Simulation summary

RuSb2Te (Immm)
functional: r2SCAN+rVV10
solar-weighted absorptance of an optically thick sample: 52 %
visible light transmittance of a 10 nm film: 19 %
spectral width of the hyperbolic regime: 0.00 eV
absorptive part ε_2 of the interband dielectric function averaged from 800 to 2500 nm: 8.4